{"formula": "In2S3", "case": "sheet", "xc": "hybrid DFT (HSE06)", "electron affinity χ [eV]": 4.63}
{"formula": "Os5Ru4As6 (osmium ruthenium arsenide)", "sg": "#146", "xc": "DFT (r2SCAN)", "average volume per atom [A^3/atom]": 15.4}
{"formula": "Sc4BiSb2 (scandium bismuth antimonide)", "sg": "#122", "case": "Cd_Sb center, 1-in-8 replacement", "xc": "SevenNet-0 (machine-learned potential)", "substitutional energy [eV]": 1.67}
{"formula": "Ga5 In1 Se3 Te3", "case": "Te_Ga^{0} center (site 5 of 5) in a sheet, calculated in a cell of 36 atoms", "xc": "hybrid DFT (HSE06)", "remark": "doubtful", "work function Φ [eV]": 4.99}